Relaxed structures from a DFT study of these cases:
- C on O's site with added H near the interface of amorphous HfO2 on amorphous InGaZn4O7
- C on O's site near the interface of amorphous HfO2 on amorphous InGaZn4O7

They can include metastable forms and reference structures, such as a clean host or a free molecule. Learned potentials proposed many of the starting structures, and made any amorphous part.

A periodic cell (CGa11HHf40In11O156Zn44, charge +1), relaxed in r2SCAN:
264
Lattice="11 0 0 0 11 0 0 0 26.5684" pbc="T T T"
O 4.397 8.574 0.094
O 10.94 7.107 0.547
O 2.934 6.459 0.629
In 1.502 2.516 0.838
O 6.759 8.971 0.936
O 9.706 9.496 0.883
Zn 7.32 7.113 1.109
Zn 0.129 10.804 1.058
O 6.156 5.556 1.313
Zn 5.885 1.775 1.437
O 1.276 4.479 1.441
Zn 2.845 8.374 1.383
O 1.854 9.976 1.421
O 5.146 10.964 1.534
In 7.983 10.52 1.592
O 10.867 1.586 2.029
Zn 4.417 6.059 1.956
Zn 3.302 0.057 2.164
Zn 10.165 7.947 2.162
O 7.809 1.457 2.301
O 2.615 1.867 2.489
Zn 5.523 9.168 2.521
O 5.41 3.223 2.597
O 8.903 4.156 2.633
Ga 9.306 2.391 2.749
Zn 6.925 4.358 2.668
O 8.417 7.286 2.78
O 4.189 7.854 2.847
Zn 1.476 5.241 3.151
O 3.449 5.465 3.585
O 0.127 6.595 3.628
O 7.021 9.996 3.596
Zn 0.971 1.884 3.743
In 3.73 3.248 3.729
O 10.202 9.264 3.895
In 9.054 5.733 4.08
O 3.944 10.694 4.058
Zn 5.767 0.277 4.417
O 1.707 3.592 4.391
Zn 8.194 8.706 4.398
O 9.954 1.965 4.513
O 7.098 4.921 4.576
Ga 3.558 7.117 4.576
O 2.162 8.472 4.564
Zn 10.101 0.022 4.737
Ga 0.377 8.071 4.736
O 5.02 2.153 5.083
O 1.212 0.376 5.218
Ga 2.705 10.129 5.221
Zn 6.38 3.435 5.501
O 8.226 7.256 5.67
O 5.002 7.484 5.669
Zn 1.051 4.809 5.802
O 10.055 5.057 5.825
Zn 6.488 6.257 5.932
Zn 9.57 3.162 6.101
O 2.405 6.191 6.172
O 8.973 10.526 6.209
O 6.011 10.892 6.406
O 0.085 8.091 6.549
Zn 4.667 1.349 6.79
Ga 1.143 1.459 6.757
O 7.787 2.494 6.76
Zn 5.323 9.027 6.81
O 0.501 3.159 6.919
O 5.5 4.71 6.906
O 3.253 9.546 6.93
Ga 7.689 0.569 6.991
In 9.484 6.72 7.284
Zn 3.804 5.489 7.388
O 2.841 1.186 7.452
Zn 1.994 7.808 7.457
Zn 10.305 9.777 7.479
O 10.995 0.675 7.968
O 7.893 5.493 8.164
In 6.666 3.709 8.427
O 6.275 8.331 8.388
O 5.254 2.105 8.489
Zn 0.917 4.23 8.509
Ga 2.646 10.555 8.525
O 10.902 5.862 8.609
O 7.634 0.312 8.797
O 2.835 4.25 8.789
O 3.417 6.998 8.769
O 9.399 8.579 8.785
O 1.307 9.278 8.771
Zn 3.382 2.437 9.236
In 6.852 6.529 9.619
Zn 4.605 8.351 9.632
O 4.173 10.283 9.637
Zn 5.733 0.64 9.658
Ga 0.302 1.352 9.703
In 7.659 9.411 9.813
O 2.072 0.898 9.914
H 1.091 7.15 9.911
O 0.318 3.208 10.102
O 5.496 4.959 10.089
Ga 10.246 5.816 10.329
In 10.89 9.279 10.348
O 7.339 3.032 10.405
In 3.482 5.558 10.385
O 10.091 0.322 10.577
Zn 8.245 1.308 10.616
O 0.619 7.232 10.762
O 8.521 6.171 10.946
O 6.266 8.084 10.921
O 4.123 2.124 11.063
O 6.846 0.009 11.154
C 10.621 4.066 11.151
Zn 5.615 3.357 11.418
Zn 8.564 4.13 11.474
O 9.058 9.005 11.499
In 3.366 0.013 11.558
O 3.785 7.331 11.569
O 1.532 9.839 11.854
O 2.605 4.646 12.071
Zn 2.09 8.033 12.144
Zn 2.694 2.636 12.381
Zn 8.333 7.466 12.497
Zn 9.383 10.669 12.45
O 8.893 1.516 12.632
Zn 10.45 2.696 12.565
Ga 5.216 8.007 12.592
Zn 0.752 5.17 12.694
O 4.762 9.801 12.657
O 1.021 1.72 13.03
Zn 6.445 10.816 13.039
O 5.167 3.947 13.248
O 8.198 4.072 13.427
O 6.598 7.014 13.376
O 3.657 0.938 13.472
O 1.448 6.941 13.579
Zn 1.06 10.805 13.705
Zn 3.524 4.937 13.811
Zn 6.549 5.097 13.822
O 9.544 6.6 13.798
O 6.485 1.586 13.974
O 10.277 9.843 13.951
Ga 8.157 2.327 14.232
Zn 10.81 7.957 14.273
O 7.27 9.521 14.269
O 2.859 3.151 14.403
O 10.854 4.051 14.412
O 4.542 8.044 14.587
Zn 4.062 10.215 14.583
Hf 4.726 2.187 14.741
O 2.199 9.594 14.771
Hf 1.088 2.564 15.07
Hf 9.263 5.162 15.182
O 9.45 1.429 15.311
Hf 2.593 7.614 15.318
O 3.06 5.668 15.525
Hf 6.569 7.766 15.505
Hf 8.838 10.19 15.454
O 1.073 0.712 15.638
O 7.27 5.787 15.558
O 4.689 0.59 16.034
O 8.119 3.519 15.999
O 4.995 3.689 16.117
O 0.675 7.752 16.068
O 8.498 8.234 16.143
O 7.539 0.365 16.505
O 10.338 9.83 16.729
O 1.795 3.228 16.841
Hf 1.389 10.136 16.896
O 9.782 5.851 16.969
O 5.416 6.526 16.98
O 2.986 8.678 17.05
O 5.881 9.05 16.956
Hf 3.335 4.579 17.234
Hf 8.74 1.948 17.279
Hf 6.585 4.656 17.325
Hf 10.208 7.816 17.495
Hf 5.833 0.007 17.624
O 10.213 3.381 18.036
O 1.949 0.579 18.133
Hf 4.501 7.861 18.151
O 10.183 0.897 18.323
O 7.278 2.905 18.304
O 2.985 6.222 18.396
Hf 0.895 2.186 18.532
O 4.907 4.288 18.536
O 0.631 9.054 18.621
O 7.702 5.782 18.675
O 7.511 0.335 18.945
O 8.857 8.583 18.931
O 4.72 9.841 18.945
Hf 9.553 5.008 19.137
O 0.132 6.506 19.107
O 5.112 1.478 19.19
O 2.313 3.772 19.192
Hf 9.286 10.549 19.611
O 5.623 7.37 19.82
Hf 4.196 3.223 20.107
Hf 1.769 5.609 20.11
Hf 7.197 1.993 20.316
Hf 7.668 7.615 20.263
O 8.633 3.585 20.398
O 0.614 1.97 20.523
Hf 1.156 8.863 20.482
Hf 4.393 10.97 20.546
O 2.672 7.499 20.728
O 2.43 10.363 20.657
O 10.91 4.599 20.766
O 8.947 1.093 20.864
O 8.94 6.319 20.937
O 10.84 10.339 21.02
O 5.897 3.404 21.123
O 3.371 1.675 21.191
O 3.503 4.9 21.237
O 8.307 9.482 21.259
O 6.181 0.498 21.423
Hf 9.992 2.707 21.595
Hf 4.691 7.331 21.675
O 4.745 9.406 21.845
Hf 1.605 0.793 21.904
O 10.958 7.902 22.017
O 6.721 7.92 22.147
O 1.365 5.827 22.342
Hf 10.17 5.856 22.482
O 5.722 5.843 22.641
O 7.835 2.514 22.693
Hf 6.628 9.975 22.676
O 1.645 3.052 22.878
Hf 9.938 9.841 22.876
O 10.816 1.094 22.983
Hf 6.506 4.036 23.006
O 1.482 9.674 23
O 10.263 3.901 23.235
Hf 2.848 4.508 23.152
O 3.589 7.342 23.375
Hf 1.546 7.629 23.437
O 8.252 5.449 23.471
O 8.294 10.849 23.544
O 4.58 3.428 23.627
O 2.445 0.877 23.792
O 8.864 8.226 23.757
Hf 7.106 7.058 24.099
O 5.712 0.593 24.251
Hf 0.45 2.437 24.535
O 10.952 6.702 24.482
O 6.096 8.89 24.487
Hf 7.734 1.459 24.642
O 2.435 5.657 24.802
O 10.73 9.71 24.801
Hf 4.066 1.828 24.876
Zn 9.084 4.122 24.931
O 7.138 3.53 24.999
Hf 1.82 10.386 25.03
O 9.504 2.066 25.163
O 5.599 6.082 25.244
O 2.108 8.369 25.272
Hf 3.904 7.116 25.448
O 2.35 2.924 25.506
Hf 9.842 8.09 25.647
O 10.937 4.106 25.742
O 3.651 10.993 25.812
O 8.169 7.015 25.917
O 0.819 0.886 26.055
Hf 5.554 10.155 26.064
O 7.265 0.37 26.325
Zn 5.875 4.376 26.289
O 5.038 2.603 26.423
Hf 1.069 5.644 26.369

A periodic cell (CGa11HHf40In11O156Zn44, charge +2, net moment 1 μB), relaxed in r2SCAN:
264
Lattice="11 0 0 0 11 0 0 0 26.5684" pbc="T T T"
O 4.388 8.618 0.144
O 10.95 7.115 0.556
O 2.954 6.467 0.656
In 1.482 2.507 0.837
O 6.783 8.962 0.907
O 9.716 9.493 0.872
Zn 0.157 10.779 1.045
Zn 7.353 7.105 1.119
O 6.186 5.548 1.31
Zn 5.927 1.787 1.41
Zn 2.853 8.359 1.444
O 1.292 4.463 1.471
O 1.868 9.966 1.462
O 5.189 10.974 1.532
In 7.991 10.505 1.59
O 10.871 1.558 2.025
Zn 4.434 6.006 1.953
Zn 3.338 0.05 2.131
Zn 10.158 7.924 2.171
O 7.812 1.423 2.346
O 2.647 1.854 2.456
Zn 5.547 9.121 2.498
O 5.437 3.228 2.576
O 8.935 4.112 2.668
Zn 6.964 4.356 2.656
Ga 9.318 2.346 2.778
O 8.431 7.242 2.803
O 4.239 7.79 2.863
Zn 1.488 5.147 3.215
O 3.465 5.4 3.598
O 7.056 9.923 3.58
Zn 1.012 1.821 3.688
In 3.759 3.2 3.71
O 0.131 6.472 3.656
O 10.267 9.151 3.9
O 4.008 10.586 3.993
In 9.081 5.69 4.118
Zn 5.814 0.234 4.34
O 9.983 1.866 4.525
O 1.746 3.49 4.456
Zn 8.223 8.667 4.473
O 7.126 4.867 4.589
Ga 3.619 7.041 4.569
O 2.197 8.348 4.553
Ga 0.417 7.936 4.743
Zn 10.148 10.925 4.685
O 5.059 2.058 5.018
O 1.281 0.275 5.061
Ga 2.757 10.021 5.137
Zn 6.403 3.349 5.42
O 8.278 7.165 5.715
O 5.041 7.375 5.695
Zn 1.066 4.681 5.901
O 10.068 4.946 5.882
Zn 6.534 6.162 5.982
Zn 9.587 3.054 6.101
O 8.893 10.346 6.06
O 2.394 6.094 6.227
O 6.026 10.828 6.372
Ga 1.191 1.364 6.573
O 0.1 7.903 6.552
Zn 4.682 1.274 6.724
O 7.788 2.399 6.721
Zn 5.389 8.973 6.707
Ga 7.715 0.479 6.893
O 5.449 4.565 6.854
O 3.331 9.486 6.852
O 0.488 3.001 6.954
O 2.854 1.125 7.35
Zn 10.232 9.546 7.306
Zn 3.763 5.319 7.365
In 9.514 6.537 7.358
Zn 1.981 7.668 7.508
O 0.009 0.363 7.614
O 7.784 5.43 8.137
O 6.382 8.294 8.339
In 6.628 3.614 8.356
Ga 2.687 10.462 8.405
O 5.239 2.006 8.466
O 7.725 0.236 8.719
Zn 0.705 3.898 8.713
O 9.44 8.429 8.733
O 1.409 9.162 8.727
O 2.692 4.155 8.802
O 10.816 5.611 8.774
O 3.495 6.935 8.782
Zn 3.322 2.342 9.144
Ga 0.231 0.976 9.311
Zn 4.684 8.336 9.401
Zn 5.754 0.498 9.532
O 4.202 10.229 9.551
In 6.868 6.39 9.684
In 7.709 9.299 9.711
O 2.026 0.786 9.766
O 10.698 2.635 9.886
O 5.407 4.859 10.04
In 3.384 5.527 10.317
In 10.973 9.036 10.274
Zn 8.206 1.248 10.419
O 7.333 3.004 10.365
O 10.179 0.006 10.491
Ga 10.573 5.863 10.57
O 5.982 7.837 10.863
O 4.04 2.086 11.009
O 8.697 5.939 11.01
O 0.644 7.275 11.02
O 6.846 10.886 11.056
Zn 5.541 3.302 11.336
O 8.911 8.786 11.425
Zn 8.302 4.135 11.55
In 3.357 10.931 11.475
O 1.918 4.348 11.556
Zn 10.682 1.892 11.7
C 0.606 4.587 11.779
O 1.643 9.789 11.919
O 3.675 6.622 12.193
Zn 2.101 7.933 12.178
H 0.122 3.729 12.272
Zn 9.187 10.466 12.297
O 8.917 1.45 12.353
Zn 2.707 2.516 12.359
O 4.684 9.641 12.546
Zn 8.379 7.328 12.574
Ga 5.139 7.839 12.612
Zn 6.324 10.757 12.936
O 1.015 1.693 12.989
O 5.181 4.013 13.143
O 3.731 0.898 13.438
O 6.609 6.991 13.406
O 8.273 4.054 13.452
Zn 0.348 5.726 13.489
Zn 3.64 5.143 13.731
Zn 1.069 10.776 13.711
O 6.506 1.618 13.812
O 1.425 7.263 13.837
Zn 6.582 5.054 13.922
O 10.197 9.966 13.855
Ga 8.248 2.253 13.953
O 9.624 6.648 13.967
O 2.878 3.283 14.181
O 7.219 9.589 14.226
Zn 10.758 8.217 14.508
Zn 4.066 10.229 14.593
Hf 4.77 2.23 14.669
O 10.868 4.26 14.742
O 4.537 8.149 14.671
O 2.186 9.704 14.949
Hf 1.11 2.683 14.971
O 9.361 1.506 15.211
Hf 8.758 10.301 15.394
Hf 9.241 5.244 15.509
O 3.048 5.741 15.459
Hf 2.597 7.714 15.533
Hf 6.516 7.832 15.546
O 1.034 0.866 15.618
O 7.255 5.86 15.605
O 4.735 0.693 16.009
O 5.003 3.765 16.012
O 8.483 8.32 16.115
O 8.139 3.68 16.162
O 0.677 7.776 16.243
O 7.514 0.452 16.492
O 10.342 9.914 16.546
O 1.839 3.299 16.746
Hf 1.365 10.34 16.942
O 5.37 6.602 16.991
O 5.866 9.125 16.975
Hf 3.339 4.644 17.173
O 9.786 6.024 17.233
O 2.925 8.845 17.243
Hf 8.705 2.018 17.269
Hf 6.551 4.681 17.383
Hf 10.154 8.039 17.555
Hf 5.838 0.098 17.66
O 10.194 3.498 18.045
O 1.998 0.772 18.12
O 10.193 0.993 18.246
Hf 4.5 7.941 18.222
O 7.228 2.899 18.331
O 2.976 6.29 18.306
Hf 0.888 2.341 18.516
O 4.861 4.276 18.497
O 7.616 5.756 18.714
O 0.327 9.467 18.677
O 7.549 0.381 18.937
O 8.732 8.705 18.909
O 4.79 9.893 18.984
O 5.093 1.503 19.203
O 2.297 3.859 19.152
Hf 9.475 5.075 19.224
O 0.323 6.957 19.335
Hf 9.383 10.622 19.594
O 5.647 7.441 19.85
Hf 4.167 3.242 20.105
Hf 1.82 5.711 20.102
Hf 7.191 2 20.339
Hf 7.656 7.758 20.339
O 8.622 3.638 20.402
Hf 1.075 8.793 20.411
O 0.623 2.02 20.505
O 2.761 7.585 20.643
O 2.399 10.339 20.566
Hf 4.353 10.988 20.561
O 10.929 4.702 20.71
O 8.987 1.147 20.839
O 8.963 6.425 20.907
O 5.877 3.435 21.101
O 10.879 10.368 21.078
O 3.329 1.691 21.185
O 3.531 4.976 21.19
O 8.352 9.544 21.281
O 6.168 0.525 21.42
Hf 10.016 2.751 21.591
Hf 4.684 7.41 21.696
Hf 1.58 0.737 21.855
O 4.697 9.473 21.909
O 10.941 7.996 22.072
O 6.704 8.022 22.186
O 1.388 5.944 22.309
Hf 10.191 5.926 22.481
O 5.736 5.902 22.631
O 7.829 2.542 22.661
Hf 6.569 10.072 22.757
O 10.826 1.172 22.946
O 1.7 3.232 22.933
Hf 9.888 9.883 22.878
Hf 6.526 4.086 22.975
O 1.622 9.724 23.008
Hf 2.919 4.661 23.146
O 10.284 3.97 23.201
O 8.264 5.511 23.423
O 3.563 7.301 23.374
Hf 1.532 7.71 23.475
O 4.609 3.489 23.623
O 8.279 10.906 23.567
O 2.37 0.988 23.785
O 8.831 8.283 23.792
Hf 7.101 7.09 24.114
O 5.723 0.59 24.224
Hf 0.526 2.475 24.502
O 10.942 6.726 24.474
O 6.043 8.896 24.522
Hf 7.747 1.526 24.667
O 2.437 5.69 24.848
O 10.777 9.69 24.756
Hf 4.061 1.89 24.855
Zn 9.132 4.164 24.906
O 7.182 3.599 24.966
Hf 1.845 10.433 25.016
O 9.537 2.107 25.107
O 5.591 6.115 25.251
O 2.137 8.413 25.294
Hf 3.905 7.164 25.479
O 2.395 2.93 25.568
O 10.976 4.114 25.736
Hf 9.846 8.103 25.653
O 3.664 0.04 25.782
O 8.19 6.994 25.915
O 0.815 0.893 26.049
Hf 5.555 10.185 26.081
O 7.276 0.411 26.332
Zn 5.906 4.406 26.266
O 5.119 2.605 26.37
Hf 1.089 5.642 26.412

A periodic cell (CGa11HHf40In11O156Zn44, charge +2, net moment 1 μB), relaxed in r2SCAN:
264
Lattice="11 0 0 0 11 0 0 0 26.5684" pbc="T T T"
O 4.436 8.63 0.033
O 2.979 6.476 0.593
O 10.974 7.151 0.584
In 1.5 2.558 0.828
O 6.808 9.001 0.868
O 9.709 9.531 0.896
Zn 0.115 10.85 1.013
Zn 7.334 7.129 1.093
Zn 2.838 8.406 1.239
O 6.175 5.567 1.309
O 1.872 10.022 1.273
Zn 5.868 1.82 1.428
O 1.325 4.521 1.419
O 5.172 10.996 1.513
In 7.983 10.563 1.578
Zn 4.397 5.983 1.9
O 10.834 1.61 2.011
Zn 3.312 0.059 2.105
Zn 10.135 7.974 2.181
O 7.756 1.484 2.319
Zn 5.568 9.193 2.419
O 2.601 1.849 2.469
O 5.317 3.275 2.57
O 8.863 4.14 2.659
Zn 6.888 4.333 2.66
O 4.24 7.872 2.697
Ga 9.275 2.378 2.773
O 8.402 7.289 2.785
Zn 1.467 5.248 3.133
O 3.408 5.515 3.616
O 7.024 9.983 3.573
Zn 0.95 1.811 3.692
In 3.679 3.229 3.741
O 0.086 6.466 3.743
O 10.24 9.178 3.916
O 3.91 10.573 3.991
In 8.957 5.72 4.088
Zn 5.714 0.226 4.367
O 1.654 3.54 4.355
Ga 3.683 7.243 4.352
O 9.911 1.88 4.522
Zn 8.176 8.725 4.475
O 7.002 4.858 4.583
O 2.165 8.347 4.621
Ga 0.368 7.964 4.793
Zn 10.087 10.941 4.753
O 1.202 0.318 5.134
O 4.943 2.078 5.065
Ga 2.68 10.063 5.201
Zn 6.303 3.358 5.494
Zn 0.806 4.685 5.657
O 8.113 7.197 5.67
O 4.898 7.407 5.688
O 9.867 4.949 5.85
Zn 6.389 6.179 5.933
Zn 9.454 3.043 6.118
O 8.873 10.353 6.145
O 5.955 10.822 6.358
O 10.964 7.956 6.572
Ga 1.093 1.393 6.672
Zn 4.565 1.222 6.764
O 7.691 2.37 6.757
O 1.984 5.755 6.761
Zn 5.25 8.99 6.772
Ga 7.629 0.444 6.944
O 5.416 4.634 6.929
O 3.289 9.65 6.905
O 0.351 3.034 6.955
In 9.346 6.608 7.289
O 2.746 1.191 7.453
Zn 3.746 5.379 7.494
Zn 10.198 9.593 7.492
O 10.944 0.437 7.775
Zn 1.536 7.367 7.897
Zn 1.06 4.402 8.188
O 7.825 5.343 8.19
O 6.249 8.231 8.311
In 6.57 3.569 8.428
O 5.186 1.959 8.489
Ga 2.534 10.419 8.495
O 10.892 5.883 8.628
O 7.607 0.158 8.762
O 9.333 8.368 8.802
O 1.238 9.087 8.856
O 2.771 4.113 8.978
O 3.383 6.888 8.951
Zn 3.288 2.269 9.208
Ga 0.15 1.188 9.448
Zn 4.585 8.319 9.466
Zn 5.671 0.45 9.58
In 6.775 6.352 9.631
O 4.084 10.207 9.604
In 7.604 9.238 9.757
O 1.929 0.744 9.853
O 5.401 4.812 10.084
Ga 10.266 5.918 10.332
O 7.288 2.892 10.403
C 0.114 2.988 10.403
O 10.083 0.105 10.516
Zn 8.155 1.128 10.542
H 1.141 3.34 10.525
In 3.373 5.454 10.52
In 10.884 9.037 10.534
O 10.224 3.965 10.696
O 6.078 7.891 10.828
O 8.506 5.954 10.965
O 3.968 2.076 11.088
O 6.741 10.858 11.133
O 0.405 7.001 11.263
Zn 5.542 3.246 11.41
Zn 8.371 4.028 11.539
O 8.906 8.803 11.456
In 3.243 10.965 11.558
O 1.522 9.706 11.917
Zn 10.646 1.442 12.009
O 2.151 4.641 12.117
O 3.776 6.77 12.174
Zn 2.193 7.937 12.199
Zn 2.648 2.729 12.363
O 8.837 1.365 12.497
Zn 8.399 7.255 12.538
O 4.546 9.561 12.472
Ga 5.229 7.893 12.554
Zn 8.658 10.316 12.602
O 1.173 1.553 13.038
Zn 6 10.956 12.987
Zn 0.615 5.593 13.117
O 5.121 4.043 13.164
O 6.631 7.064 13.446
O 4.031 0.784 13.465
O 8.262 4.076 13.456
Zn 3.479 5.112 13.631
O 9.704 6.565 13.818
O 1.494 7.215 13.83
Zn 1.017 10.675 13.818
O 6.527 1.756 13.901
Zn 6.538 5.061 13.897
O 10.196 9.89 13.884
O 7.32 9.849 14.04
Ga 8.268 2.291 14.084
O 2.929 3.085 14.321
Zn 10.779 8.088 14.421
O 10.966 4.215 14.473
Zn 4.089 10.228 14.741
Hf 4.799 2.265 14.767
O 4.579 8.229 14.787
Hf 1.11 2.615 15.004
O 2.215 9.687 14.972
O 9.485 1.526 15.261
Hf 9.303 5.154 15.285
O 3.116 5.711 15.445
Hf 8.809 10.293 15.443
Hf 2.63 7.677 15.519
O 7.295 5.819 15.567
Hf 6.51 7.76 15.583
O 1.036 0.807 15.695
O 8.464 8.324 16.028
O 4.747 0.723 16.116
O 8.186 3.62 16.108
O 5.086 3.799 16.08
O 0.703 7.835 16.222
O 7.552 0.488 16.482
O 10.319 9.897 16.677
O 1.845 3.292 16.762
O 9.788 5.956 17.02
O 5.454 6.615 17.007
O 5.943 9.137 17.009
Hf 1.368 10.26 16.979
Hf 3.385 4.635 17.169
O 2.966 8.827 17.244
Hf 8.771 2.017 17.307
Hf 6.643 4.708 17.373
Hf 10.169 7.93 17.525
Hf 5.898 0.108 17.678
O 10.259 3.473 18.051
O 2.039 0.687 18.166
Hf 4.545 7.981 18.211
O 10.272 0.972 18.281
O 3.003 6.29 18.28
O 7.328 2.986 18.36
Hf 0.959 2.289 18.502
O 4.936 4.341 18.509
O 7.735 5.87 18.708
O 0.427 9.291 18.728
O 7.634 0.454 18.919
O 8.773 8.701 18.88
O 4.82 9.917 19.005
O 2.364 3.851 19.137
O 0.188 6.662 19.127
O 5.173 1.539 19.211
Hf 9.603 5.097 19.159
Hf 9.416 10.61 19.603
O 5.663 7.42 19.834
Hf 4.24 3.28 20.087
Hf 1.834 5.697 20.053
Hf 7.705 7.686 20.259
Hf 7.274 2.061 20.357
O 8.698 3.684 20.43
O 0.695 2.041 20.501
Hf 1.191 8.912 20.5
Hf 4.443 0.044 20.584
O 2.765 7.576 20.617
O 10.993 4.681 20.735
O 2.483 10.404 20.667
O 9.05 1.174 20.84
O 9.021 6.417 20.917
O 5.937 3.489 21.101
O 10.929 10.429 21.08
O 3.418 1.743 21.207
O 3.535 4.966 21.194
O 8.407 9.547 21.264
O 6.259 0.545 21.413
Hf 10.091 2.781 21.57
Hf 4.735 7.421 21.682
Hf 1.645 0.841 21.901
O 4.796 9.481 21.876
O 0.003 7.991 22.042
O 6.779 7.986 22.132
O 1.42 5.934 22.312
Hf 10.225 5.921 22.465
O 5.74 5.924 22.645
O 7.835 2.556 22.663
Hf 6.701 10.032 22.673
O 1.683 3.136 22.866
Hf 9.985 9.914 22.895
O 10.858 1.174 22.973
Hf 6.543 4.11 22.983
O 1.565 9.726 23.041
Hf 2.89 4.589 23.11
O 10.31 3.977 23.215
O 8.289 5.515 23.426
O 3.607 7.425 23.365
Hf 1.567 7.696 23.481
O 8.344 10.919 23.55
O 4.616 3.501 23.611
O 2.433 0.96 23.817
O 8.899 8.296 23.781
Hf 7.162 7.112 24.094
O 5.749 0.64 24.229
Hf 0.504 2.49 24.52
O 10.974 6.742 24.501
O 6.147 8.939 24.464
Hf 7.764 1.534 24.629
O 2.461 5.717 24.771
O 10.777 9.752 24.823
Hf 4.09 1.9 24.854
Zn 9.133 4.185 24.909
O 7.19 3.603 24.969
O 9.543 2.132 25.13
Hf 1.865 10.437 25.074
O 5.653 6.132 25.24
O 2.125 8.399 25.32
Hf 3.959 7.151 25.413
O 2.394 2.981 25.521
O 10.977 4.154 25.737
Hf 9.871 8.136 25.668
O 3.701 0.064 25.796
O 8.217 7.024 25.914
Hf 5.601 10.217 26.013
O 0.833 0.95 26.051
O 7.302 0.429 26.307
Zn 5.928 4.42 26.26
Hf 1.098 5.697 26.346
O 5.099 2.647 26.39
